Relaxed structures from a DFT study of the reaction OH* + tBuOH → OtBu* + H2O (surface group's replacement) on hydroxylated monoclinic HfO2(-111), with 2.3 terminal OH and 2.3 bridging OH per nm²

They can include metastable forms, forms that only their symmetry keeps from distorting, and reference structures, such as a clean host or a free molecule. Many lattices were held, and may come from another functional. Learned potentials proposed many of the starting structures, and made any amorphous part.

A slab (4 C, 22 H, 36 Hf and 79 O atoms), relaxed in r2SCAN+rVV10 with the first 45 atoms held:
141
Lattice="11.8704 0 0 -4.9449 11.0328 0 0 0 27.5" pbc="T T F"
H 5.751 0.775 6.004
H 0.148 4.439 6
H 6.411 8.122 6.001
O 6.536 0.742 6.556
O 0.933 4.409 6.553
O 7.196 8.091 6.554
H 7.313 2.317 6.789
H 1.708 5.995 6.787
H -3.897 9.674 6.787
O 7.827 3.063 7.194
O 2.221 6.74 7.193
O -3.384 10.418 7.194
O 10.59 0.437 7.717
O 4.985 4.115 7.717
O -0.62 7.793 7.717
O 4.18 0.523 7.891
O -1.425 4.201 7.891
O 4.84 7.878 7.891
O 1.743 1.992 8.309
Hf 9.5 2.307 8.263
O 8.008 5.67 8.308
Hf 3.895 5.984 8.263
O 2.403 9.348 8.307
Hf -1.71 9.662 8.263
Hf 6.26 0.164 8.485
O 8.253 0.694 8.528
Hf 3.756 2.563 8.468
Hf 0.655 3.841 8.484
O 2.648 4.372 8.528
Hf -1.849 6.241 8.467
Hf 6.92 7.519 8.484
O -2.957 8.05 8.527
Hf 4.416 9.918 8.467
Hf 0.508 0.409 8.787
Hf 6.774 4.087 8.787
Hf 1.168 7.764 8.787
O 5.817 2.115 9.188
O 0.213 5.793 9.187
O 6.478 9.47 9.187
O -0.555 2.245 9.378
O 5.71 5.923 9.378
O 0.105 9.6 9.378
O 8.502 3.201 9.728
O 2.897 6.879 9.728
O -2.708 10.556 9.728
O 3.696 2.765 10.435
O -1.902 6.446 10.434
O 4.359 10.113 10.432
O 6.607 0.146 10.779
O 1.008 3.828 10.785
O 7.27 7.512 10.789
O 0.21 0.297 10.937
O 6.467 3.979 10.94
O 0.866 7.651 10.937
Hf 5.489 1.982 11.291
Hf -0.111 5.657 11.293
Hf 6.152 9.332 11.291
Hf -0.267 2.278 11.541
Hf 0.387 9.631 11.537
O 4.224 0.412 11.618
O -1.377 4.09 11.616
Hf 5.99 5.964 11.578
O 4.883 7.769 11.615
O 9.625 1.683 11.661
Hf 8.511 3.494 11.74
O 4.018 5.358 11.681
O -1.592 9.04 11.667
Hf 2.914 7.167 11.759
Hf -2.7 10.851 11.751
Hf 8.359 0.122 11.969
Hf 2.754 3.792 11.987
Hf -2.851 7.475 11.98
O 8.038 5.479 12.325
O 2.422 9.146 12.348
O 1.77 1.795 12.356
O 7.235 1.953 12.487
O 1.635 5.628 12.509
O -3.977 9.308 12.519
O 4.543 3.003 12.84
O -1.053 6.69 12.839
O 5.214 10.373 12.829
O -0.279 2.522 13.573
O 5.98 6.223 13.613
O 0.354 9.871 13.572
O 8.81 3.51 13.897
O -2.419 10.874 13.923
O 3.216 7.196 13.953
O 3.072 11.028 14.049
O 2.429 3.655 14.085
O -3.17 7.336 14.078
Hf 1.465 1.68 14.511
Hf 7.738 5.337 14.455
Hf 2.115 9.033 14.481
O 5.583 1.379 14.731
O -0.005 5.068 14.724
Hf 7.583 1.923 14.778
Hf 4.492 3.208 14.806
Hf 1.995 5.606 14.797
Hf -1.111 6.88 14.803
O 6.248 8.747 14.762
Hf -3.633 9.278 14.793
Hf 5.143 10.58 14.787
O 0.241 0.09 15.013
Hf -1.26 3.471 15.026
O 6.504 3.748 14.957
O 0.898 7.445 15.01
Hf -0.611 10.818 15.034
Hf 5.009 7.165 15.181
O 9.651 1.569 15.398
O 4.058 5.232 15.438
O -1.587 8.923 15.439
O -2.33 5.325 15.549
O 3.887 9.073 15.497
O 3.259 1.656 15.575
O 6.798 6.279 16.042
O 0.412 2.717 16.093
O 1.07 10.064 16.093
H 0.93 3.478 16.483
H 7.344 6.943 16.508
H 1.585 10.827 16.475
O 7.295 1.34 16.718
O 1.688 5.001 16.727
O 7.896 8.719 16.782
H 8.103 1.314 17.238
H 2.502 4.931 17.235
H -3.174 8.708 17.318
O 5.359 7.855 17.388
H 6.273 8.243 17.355
H 2.712 8.086 17.63
H 3.93 10.226 17.596
H 5.603 10.343 18.222
C 4.6 9.938 18.408
C 3.267 7.803 18.528
C 4.652 8.418 18.533
H 3.335 6.713 18.581
H 4.228 10.383 19.335
H 2.697 8.149 19.393
H 6.447 8.43 19.744
H 5.519 6.918 19.824
C 5.438 8.006 19.772
H 4.943 8.367 20.677

A slab (4 C, 22 H, 36 Hf and 79 O atoms), relaxed in r2SCAN+rVV10 with the first 45 atoms held:
141
Lattice="11.8704 0 0 -4.9449 11.0328 0 0 0 27.5" pbc="T T F"
H 5.751 0.775 6.004
H 0.148 4.439 6
H 6.411 8.122 6.001
O 6.536 0.742 6.556
O 0.933 4.409 6.553
O 7.196 8.091 6.554
H 7.313 2.317 6.789
H 1.708 5.995 6.787
H -3.897 9.674 6.787
O 7.827 3.063 7.194
O 2.221 6.74 7.193
O -3.384 10.418 7.194
O 10.59 0.437 7.717
O 4.985 4.115 7.717
O -0.62 7.793 7.717
O 4.18 0.523 7.891
O -1.425 4.201 7.891
O 4.84 7.878 7.891
O 1.743 1.992 8.309
Hf 9.5 2.307 8.263
O 8.008 5.67 8.308
Hf 3.895 5.984 8.263
O 2.403 9.348 8.307
Hf -1.71 9.662 8.263
Hf 6.26 0.164 8.485
O 8.253 0.694 8.528
Hf 3.756 2.563 8.468
Hf 0.655 3.841 8.484
O 2.648 4.372 8.528
Hf -1.849 6.241 8.467
Hf 6.92 7.519 8.484
O -2.957 8.05 8.527
Hf 4.416 9.918 8.467
Hf 0.508 0.409 8.787
Hf 6.774 4.087 8.787
Hf 1.168 7.764 8.787
O 5.817 2.115 9.188
O 0.213 5.793 9.187
O 6.478 9.47 9.187
O -0.555 2.245 9.378
O 5.71 5.923 9.378
O 0.105 9.6 9.378
O 8.502 3.201 9.728
O 2.897 6.879 9.728
O -2.708 10.556 9.728
O 3.695 2.765 10.435
O -1.899 6.441 10.433
O 4.356 10.107 10.434
O 6.605 0.145 10.781
O 1.009 3.829 10.785
O 7.268 7.519 10.799
O 0.21 0.294 10.937
O 6.466 3.979 10.945
O 0.864 7.65 10.938
Hf 5.491 1.986 11.29
Hf -0.105 5.655 11.292
Hf 6.144 9.333 11.292
Hf -0.269 2.278 11.539
Hf 0.385 9.628 11.541
O 4.225 0.412 11.617
O -1.374 4.089 11.617
Hf 5.991 5.967 11.604
O 4.882 7.771 11.626
O 9.623 1.68 11.655
Hf 8.51 3.491 11.737
O 4.02 5.361 11.693
O -1.598 9.039 11.662
Hf -2.693 10.86 11.741
Hf 2.915 7.169 11.767
Hf 8.355 0.123 11.968
Hf 2.755 3.794 11.986
Hf -2.846 7.463 11.971
O 1.768 1.796 12.35
O 8.051 5.473 12.314
O 2.411 9.146 12.352
O 7.234 1.952 12.488
O 1.637 5.63 12.511
O -3.973 9.313 12.531
O 4.54 3.001 12.839
O -1.049 6.689 12.837
O 5.213 10.38 12.827
O -0.286 2.51 13.571
O 6.011 6.227 13.629
O 0.325 9.844 13.584
O 8.806 3.506 13.896
O -2.415 10.876 13.905
O 3.203 7.206 13.975
O 3.062 11.026 14.041
O 2.415 3.648 14.08
O -3.167 7.33 14.068
Hf 7.741 5.319 14.448
Hf 1.463 1.685 14.506
Hf 2.106 9.028 14.487
O 5.573 1.363 14.73
O -0.011 5.064 14.711
O 6.253 8.76 14.747
Hf -3.641 9.291 14.702
Hf 7.575 1.911 14.781
Hf 4.484 3.209 14.804
Hf 1.996 5.605 14.797
Hf -1.117 6.869 14.802
Hf 5.136 10.586 14.787
O 0.247 0.087 15.009
Hf -1.262 3.467 15.025
O 6.505 3.723 14.965
O 0.879 7.443 15.025
Hf -0.62 10.816 15.047
Hf 5.002 7.198 15.257
O 9.645 1.567 15.398
O 4.045 5.211 15.418
O -1.672 8.926 15.479
O 3.88 9.1 15.496
O 3.251 1.651 15.574
O -2.327 5.314 15.555
O 6.813 6.246 16.01
O 0.41 2.716 16.089
O 1.053 10.057 16.096
H 0.927 3.479 16.479
H 1.573 10.816 16.485
O 7.29 1.308 16.715
O 1.672 4.99 16.72
O 7.783 8.86 16.859
H 6.762 6.122 16.96
H 6.904 8.39 17.06
H 8.094 1.256 17.24
H 2.478 4.934 17.243
O 5.355 7.683 17.273
H -3.379 8.467 17.379
H 2.689 8.054 17.598
H 4.047 10.14 17.587
H 5.739 10.14 18.167
C 4.698 8.24 18.408
C 4.724 9.774 18.362
H 3.246 6.646 18.534
C 3.259 7.739 18.476
H 4.399 10.193 19.319
H 2.749 8.131 19.361
C 5.47 7.761 19.639
H 6.499 8.133 19.61
H 5.497 6.668 19.66
H 5.008 8.115 20.565

A slab (4 C, 22 H, 36 Hf and 79 O atoms), relaxed in r2SCAN+rVV10 with the first 45 atoms held:
141
Lattice="11.8704 0 0 -4.9449 11.0328 0 0 0 27.5" pbc="T T F"
H 5.751 0.775 6.004
H 0.148 4.439 6
H 6.411 8.122 6.001
O 6.536 0.742 6.556
O 0.933 4.409 6.553
O 7.196 8.091 6.554
H 7.313 2.317 6.789
H 1.708 5.995 6.787
H -3.897 9.674 6.787
O 7.827 3.063 7.194
O 2.221 6.74 7.193
O -3.384 10.418 7.194
O 10.59 0.437 7.717
O 4.985 4.115 7.717
O -0.62 7.793 7.717
O 4.18 0.523 7.891
O -1.425 4.201 7.891
O 4.84 7.878 7.891
O 1.743 1.992 8.309
Hf 9.5 2.307 8.263
O 8.008 5.67 8.308
Hf 3.895 5.984 8.263
O 2.403 9.348 8.307
Hf -1.71 9.662 8.263
Hf 6.26 0.164 8.485
O 8.253 0.694 8.528
Hf 3.756 2.563 8.468
Hf 0.655 3.841 8.484
O 2.648 4.372 8.528
Hf -1.849 6.241 8.467
Hf 6.92 7.519 8.484
O -2.957 8.05 8.527
Hf 4.416 9.918 8.467
Hf 0.508 0.409 8.787
Hf 6.774 4.087 8.787
Hf 1.168 7.764 8.787
O 5.817 2.115 9.188
O 0.213 5.793 9.187
O 6.478 9.47 9.187
O -0.555 2.245 9.378
O 5.71 5.923 9.378
O 0.105 9.6 9.378
O 8.502 3.201 9.728
O 2.897 6.879 9.728
O -2.708 10.556 9.728
O 3.701 2.764 10.434
O -1.905 6.445 10.433
O 4.361 10.132 10.445
O 6.621 0.15 10.795
O 1.005 3.828 10.777
O 7.266 7.513 10.79
O 0.206 0.299 10.942
O 6.472 3.973 10.939
O 0.866 7.655 10.937
Hf 5.499 1.976 11.294
Hf -0.113 5.654 11.29
Hf 6.13 9.349 11.324
Hf -0.27 2.279 11.543
Hf 5.995 5.959 11.538
Hf 0.395 9.638 11.539
O 4.226 0.415 11.606
O -1.383 4.092 11.606
O 4.878 7.766 11.615
O 9.629 1.681 11.689
Hf 8.513 3.492 11.748
O 4.016 5.361 11.669
O -1.589 9.04 11.671
Hf -2.697 10.858 11.741
Hf 2.902 7.17 11.751
Hf 8.384 0.104 12.027
Hf 2.754 3.796 11.977
Hf -2.85 7.471 11.972
O 1.765 1.804 12.346
O 8.033 5.476 12.34
O 2.424 9.15 12.36
O 7.244 1.946 12.514
O 1.624 5.622 12.501
O -3.969 9.309 12.507
O 4.545 3.013 12.834
O -1.06 6.683 12.84
O 5.196 10.335 12.902
O -0.278 2.561 13.572
O 5.987 6.216 13.569
O 0.367 9.884 13.57
O 8.798 3.544 13.91
O 3.181 7.184 13.904
O -2.396 10.894 13.896
O 2.428 3.664 14.078
O -3.187 7.333 14.076
O 3.079 11.008 14.131
Hf 1.461 1.693 14.496
Hf 7.732 5.362 14.488
Hf 2.112 9.032 14.498
O 5.577 1.397 14.701
O -0.017 5.08 14.747
Hf -3.618 9.302 14.722
Hf 7.579 1.945 14.779
Hf 4.485 3.214 14.798
Hf 1.978 5.606 14.796
Hf -1.118 6.89 14.803
O 6.261 8.738 14.774
O 0.248 0.102 14.92
Hf -1.269 3.474 15.035
O 6.494 3.785 14.975
Hf 4.991 7.147 15.024
O 0.89 7.451 15.012
Hf 5.135 10.565 14.961
Hf -0.607 10.838 15.023
O 9.63 1.607 15.415
O 4.053 5.251 15.407
O -1.578 8.93 15.391
O 3.255 1.663 15.569
O -2.35 5.347 15.57
O 3.875 8.958 15.554
O 0.412 2.714 16.091
O 6.686 6.381 16.096
O 1.062 10.086 16.097
H 0.932 3.466 16.489
H 7.204 7.116 16.486
H 1.558 10.866 16.466
O 7.211 1.421 16.71
O 1.703 5.006 16.728
O -3.905 8.88 16.748
H 6.705 9.841 17.069
H 2.511 4.952 17.247
H -3.079 8.898 17.243
O 5.815 10.301 17.15
H 7.985 1.403 17.279
H 4.226 8.176 17.837
H 3.288 10.462 17.959
H 5.933 7.864 18.278
C 5.035 8.435 18.527
C 5.312 9.934 18.471
H 9.205 0.762 18.662
C 4.043 10.723 18.703
H 7.301 9.75 19.301
H 11.567 0.356 19.379
H 4.722 8.148 19.534
C 6.389 10.326 19.474
H 3.635 10.499 19.691
H 6.049 10.127 20.494

A slab (4 C, 22 H, 36 Hf and 79 O atoms), relaxed in r2SCAN+rVV10 with the first 45 atoms held:
141
Lattice="11.8704 0 0 -4.9449 11.0328 0 0 0 27.5" pbc="T T F"
H 5.751 0.775 6.004
H 0.148 4.439 6
H 6.411 8.122 6.001
O 6.536 0.742 6.556
O 0.933 4.409 6.553
O 7.196 8.091 6.554
H 7.313 2.317 6.789
H 1.708 5.995 6.787
H -3.897 9.674 6.787
O 7.827 3.063 7.194
O 2.221 6.74 7.193
O -3.384 10.418 7.194
O 10.59 0.437 7.717
O 4.985 4.115 7.717
O -0.62 7.793 7.717
O 4.18 0.523 7.891
O -1.425 4.201 7.891
O 4.84 7.878 7.891
O 1.743 1.992 8.309
Hf 9.5 2.307 8.263
O 8.008 5.67 8.308
Hf 3.895 5.984 8.263
O 2.403 9.348 8.307
Hf -1.71 9.662 8.263
Hf 6.26 0.164 8.485
O 8.253 0.694 8.528
Hf 3.756 2.563 8.468
Hf 0.655 3.841 8.484
O 2.648 4.372 8.528
Hf -1.849 6.241 8.467
Hf 6.92 7.519 8.484
O -2.957 8.05 8.527
Hf 4.416 9.918 8.467
Hf 0.508 0.409 8.787
Hf 6.774 4.087 8.787
Hf 1.168 7.764 8.787
O 5.817 2.115 9.188
O 0.213 5.793 9.187
O 6.478 9.47 9.187
O -0.555 2.245 9.378
O 5.71 5.923 9.378
O 0.105 9.6 9.378
O 8.502 3.201 9.728
O 2.897 6.879 9.728
O -2.708 10.556 9.728
O 3.703 2.764 10.433
O -1.906 6.443 10.432
O 4.361 10.133 10.446
O 6.622 0.15 10.796
O 1.004 3.829 10.776
O 7.266 7.513 10.791
O 0.206 0.298 10.942
O 6.472 3.972 10.939
O 0.867 7.655 10.937
Hf 5.5 1.975 11.295
Hf -0.114 5.654 11.29
Hf 6.13 9.35 11.324
Hf -0.27 2.279 11.541
Hf 5.995 5.959 11.538
Hf 0.396 9.638 11.54
O 4.226 0.415 11.603
O -1.384 4.092 11.609
O 4.878 7.767 11.616
O 9.628 1.681 11.688
Hf 8.511 3.491 11.75
O 4.017 5.363 11.669
O -1.589 9.039 11.67
Hf -2.695 10.857 11.741
Hf 2.901 7.172 11.751
Hf 8.384 0.104 12.029
Hf 2.755 3.798 11.974
Hf -2.851 7.47 11.971
O 1.766 1.804 12.341
O 8.031 5.474 12.344
O 2.426 9.152 12.361
O 7.244 1.944 12.518
O 1.623 5.622 12.499
O -3.969 9.308 12.511
O 4.546 3.014 12.834
O -1.06 6.685 12.839
O 5.199 10.338 12.906
O -0.278 2.559 13.568
O 5.987 6.221 13.569
O 0.367 9.884 13.57
O 8.793 3.539 13.915
O 3.177 7.182 13.901
O -2.389 10.895 13.892
O 2.427 3.664 14.074
O -3.188 7.333 14.073
O 3.085 11.008 14.136
Hf 1.466 1.695 14.487
Hf 7.726 5.364 14.494
Hf 2.114 9.031 14.504
O 5.577 1.397 14.699
O -0.021 5.081 14.739
Hf -3.616 9.301 14.72
Hf 7.577 1.939 14.789
Hf 4.484 3.215 14.798
Hf 1.976 5.607 14.789
Hf -1.121 6.892 14.801
O 6.259 8.748 14.788
O 0.258 0.106 14.91
Hf -1.271 3.48 15.024
O 6.493 3.781 14.985
Hf 4.987 7.15 15.025
O 0.888 7.449 15.011
Hf 5.14 10.568 14.964
Hf -0.604 10.837 15.024
O 9.638 1.607 15.428
O 4.048 5.251 15.403
O -1.582 8.933 15.394
O 3.255 1.665 15.571
O -2.353 5.35 15.569
O 3.879 8.95 15.553
O 0.413 2.725 16.084
O 6.67 6.38 16.098
O 1.058 10.077 16.094
H 0.934 3.485 16.473
H 7.189 7.118 16.491
H 1.564 10.846 16.478
O 7.206 1.383 16.712
O 1.693 4.996 16.72
O -3.916 8.788 16.728
H 6.628 9.645 17.051
H 2.498 4.944 17.245
H -3.107 8.795 17.25
O 5.809 10.22 17.15
H 7.96 1.366 17.305
H 0.287 1.297 17.942
H 9.675 1.448 18.05
H 8.696 0.024 18.544
C 5.877 10.733 18.515
H -3.833 10.874 18.533
C 0.243 0.49 18.677
C 9.615 0.589 18.726
H 6.673 8.857 19.243
H 4.903 8.97 19.298
C 5.832 9.527 19.444
H 0.302 0.916 19.682
H 9.594 0.958 19.753
H 5.889 9.845 20.488

A slab (4 C, 22 H, 36 Hf and 79 O atoms), relaxed in r2SCAN+rVV10 with the first 45 atoms held:
141
Lattice="11.8704 0 0 -4.9449 11.0328 0 0 0 27.5" pbc="T T F"
H 5.751 0.775 6.004
H 0.148 4.439 6
H 6.411 8.122 6.001
O 6.536 0.742 6.556
O 0.933 4.409 6.553
O 7.196 8.091 6.554
H 7.313 2.317 6.789
H 1.708 5.995 6.787
H -3.897 9.674 6.787
O 7.827 3.063 7.194
O 2.221 6.74 7.193
O -3.384 10.418 7.194
O 10.59 0.437 7.717
O 4.985 4.115 7.717
O -0.62 7.793 7.717
O 4.18 0.523 7.891
O -1.425 4.201 7.891
O 4.84 7.878 7.891
O 1.743 1.992 8.309
Hf 9.5 2.307 8.263
O 8.008 5.67 8.308
Hf 3.895 5.984 8.263
O 2.403 9.348 8.307
Hf -1.71 9.662 8.263
Hf 6.26 0.164 8.485
O 8.253 0.694 8.528
Hf 3.756 2.563 8.468
Hf 0.655 3.841 8.484
O 2.648 4.372 8.528
Hf -1.849 6.241 8.467
Hf 6.92 7.519 8.484
O -2.957 8.05 8.527
Hf 4.416 9.918 8.467
Hf 0.508 0.409 8.787
Hf 6.774 4.087 8.787
Hf 1.168 7.764 8.787
O 5.817 2.115 9.188
O 0.213 5.793 9.187
O 6.478 9.47 9.187
O -0.555 2.245 9.378
O 5.71 5.923 9.378
O 0.105 9.6 9.378
O 8.502 3.201 9.728
O 2.897 6.879 9.728
O -2.708 10.556 9.728
O 3.697 2.756 10.433
O -1.91 6.439 10.432
O 4.361 10.12 10.436
O 6.609 0.151 10.789
O 1.004 3.823 10.781
O 7.271 7.509 10.786
O 0.207 0.295 10.938
O 6.47 3.973 10.935
O 0.865 7.659 10.939
Hf 5.493 1.976 11.29
Hf -0.115 5.656 11.288
Hf 6.153 9.336 11.294
Hf -0.271 2.274 11.541
Hf 5.995 5.954 11.539
O 4.225 0.412 11.627
O -1.38 4.087 11.618
O 4.887 7.77 11.622
Hf 0.387 9.637 11.576
O 9.621 1.681 11.671
O 4.016 5.364 11.666
Hf 2.902 7.179 11.748
O -1.59 9.036 11.678
Hf 8.51 3.492 11.751
Hf -2.693 10.846 11.756
Hf 8.357 0.117 11.986
Hf 2.753 3.801 11.971
Hf -2.853 7.468 11.981
O 8.03 5.467 12.347
O 1.768 1.788 12.354
O 2.426 9.159 12.351
O 7.232 1.949 12.512
O 1.628 5.636 12.489
O -3.969 9.309 12.517
O 4.556 3.015 12.829
O -1.062 6.681 12.828
O 5.213 10.368 12.84
O -0.287 2.517 13.574
O 5.977 6.193 13.57
O 0.363 9.881 13.613
O 8.799 3.521 13.92
O 3.19 7.2 13.91
O 2.417 3.681 14.048
O -2.394 10.876 13.956
O -3.197 7.317 14.071
O 3.091 11.017 14.082
Hf 1.463 1.684 14.497
Hf 7.729 5.359 14.504
Hf 2.11 9.039 14.501
O -0.012 5.052 14.722
O 6.259 8.744 14.725
O 5.59 1.405 14.789
Hf 7.592 1.926 14.802
Hf 4.493 3.248 14.784
Hf 1.978 5.607 14.782
Hf -1.116 6.869 14.792
Hf -3.612 9.27 14.795
Hf 5.157 10.56 14.803
O 0.249 0.082 15.02
Hf -1.264 3.462 15.032
O 6.512 3.771 15.007
Hf 4.998 7.151 15.02
O 0.898 7.434 15.003
Hf -0.615 10.878 15.127
O 9.662 1.566 15.41
O 4.044 5.257 15.406
O -1.561 8.84 15.395
O 3.25 1.753 15.514
O -2.345 5.33 15.575
O 3.931 9.014 15.559
O 0.419 2.713 16.097
O 6.664 6.386 16.085
O 1.142 10.056 16.085
H 0.938 3.479 16.475
H 7.173 7.16 16.465
H 1.655 10.799 16.496
O 1.693 4.995 16.716
O 7.929 8.633 16.729
O 7.34 1.343 16.751
H 8.173 1.295 17.231
H 2.504 4.954 17.232
H -1.46 9.687 17.222
O -1.417 10.659 17.188
H -3.164 8.432 17.255
H 3.701 2.253 17.871
H 5.261 1.409 18.062
H 1.564 1.078 18.192
C 3.509 0.216 18.543
C 4.256 1.535 18.478
C 2.047 0.409 18.91
H -3.433 10.488 18.904
H 0.296 10.091 19.11
C -0.729 10.257 19.45
H 4.351 1.937 19.49
H -1.258 9.297 19.463
H 1.968 0.849 19.907
H -0.705 10.633 20.475

A slab (4 C, 22 H, 36 Hf and 79 O atoms), relaxed in r2SCAN+rVV10 with the first 45 atoms held:
141
Lattice="11.8704 0 0 -4.9449 11.0328 0 0 0 27.5" pbc="T T F"
H 5.751 0.775 6.004
H 0.148 4.439 6
H 6.411 8.122 6.001
O 6.536 0.742 6.556
O 0.933 4.409 6.553
O 7.196 8.091 6.554
H 7.313 2.317 6.789
H 1.708 5.995 6.787
H -3.897 9.674 6.787
O 7.827 3.063 7.194
O 2.221 6.74 7.193
O -3.384 10.418 7.194
O 10.59 0.437 7.717
O 4.985 4.115 7.717
O -0.62 7.793 7.717
O 4.18 0.523 7.891
O -1.425 4.201 7.891
O 4.84 7.878 7.891
O 1.743 1.992 8.309
Hf 9.5 2.307 8.263
O 8.008 5.67 8.308
Hf 3.895 5.984 8.263
O 2.403 9.348 8.307
Hf -1.71 9.662 8.263
Hf 6.26 0.164 8.485
O 8.253 0.694 8.528
Hf 3.756 2.563 8.468
Hf 0.655 3.841 8.484
O 2.648 4.372 8.528
Hf -1.849 6.241 8.467
Hf 6.92 7.519 8.484
O -2.957 8.05 8.527
Hf 4.416 9.918 8.467
Hf 0.508 0.409 8.787
Hf 6.774 4.087 8.787
Hf 1.168 7.764 8.787
O 5.817 2.116 9.188
O 0.213 5.793 9.187
O 6.478 9.47 9.187
O -0.556 2.245 9.378
O 5.71 5.923 9.378
O 0.104 9.6 9.378
O 8.502 3.201 9.728
O 2.897 6.879 9.728
O -2.708 10.556 9.728
O 3.701 2.764 10.434
O -1.905 6.445 10.432
O 4.361 10.132 10.445
O 6.622 0.15 10.796
O 1.006 3.828 10.777
O 7.266 7.512 10.79
O 0.206 0.299 10.942
O 6.473 3.973 10.939
O 0.866 7.655 10.937
Hf 5.499 1.976 11.294
Hf -0.113 5.654 11.29
Hf 6.13 9.349 11.323
Hf -0.269 2.279 11.543
Hf 5.996 5.959 11.538
Hf 0.396 9.638 11.539
O 4.226 0.415 11.606
O -1.383 4.092 11.605
O 4.878 7.766 11.615
O 9.629 1.681 11.689
Hf 8.513 3.492 11.748
O 4.016 5.361 11.669
O -1.588 9.04 11.672
Hf -2.696 10.858 11.741
Hf 2.902 7.17 11.751
Hf 8.384 0.103 12.027
Hf 2.754 3.797 11.977
Hf -2.85 7.471 11.971
O 1.765 1.804 12.346
O 8.034 5.476 12.34
O 2.424 9.15 12.36
O 7.244 1.946 12.514
O 1.624 5.622 12.501
O -3.968 9.308 12.506
O 4.545 3.013 12.834
O -1.06 6.683 12.84
O 5.196 10.334 12.903
O -0.277 2.562 13.572
O 5.987 6.215 13.569
O 0.368 9.884 13.57
O 8.798 3.544 13.91
O 3.182 7.185 13.904
O -2.395 10.895 13.896
O 2.428 3.664 14.078
O -3.187 7.334 14.076
O 3.08 11.007 14.132
Hf 1.461 1.694 14.496
Hf 7.733 5.362 14.488
Hf 2.113 9.032 14.499
O 5.577 1.398 14.701
O -0.017 5.08 14.747
Hf -3.617 9.303 14.721
Hf 7.58 1.945 14.778
Hf 4.485 3.214 14.798
Hf 1.978 5.606 14.796
Hf -1.118 6.89 14.802
O 6.262 8.737 14.777
O 0.248 0.103 14.916
Hf -1.269 3.475 15.035
O 6.494 3.784 14.977
Hf 4.992 7.148 15.024
O 0.891 7.451 15.013
Hf 5.136 10.565 14.961
Hf -0.606 10.838 15.023
O 9.63 1.607 15.413
O 4.053 5.252 15.407
O -1.576 8.93 15.389
O 3.256 1.664 15.569
O -2.35 5.348 15.57
O 3.876 8.958 15.559
O 0.412 2.715 16.09
O 6.686 6.38 16.096
O 1.062 10.087 16.096
H 0.932 3.468 16.487
H 7.204 7.115 16.487
H 1.559 10.869 16.464
O 7.214 1.41 16.708
O 1.702 5.001 16.727
O -3.897 8.893 16.749
H 6.716 9.86 17.064
O 5.822 10.312 17.148
H 2.51 4.944 17.245
H -3.068 8.908 17.239
H 7.991 1.377 17.273
H 4.343 8.124 17.85
H 3.295 10.389 17.932
H 6.055 7.904 18.321
C 5.127 8.433 18.548
C 5.331 9.942 18.473
H 9.143 0.722 18.664
C 4.027 10.674 18.69
H 7.327 9.865 19.31
H 11.513 0.436 19.364
C 6.386 10.398 19.473
H 4.81 8.145 19.555
H 3.614 10.423 19.67
H 6.053 10.197 20.495
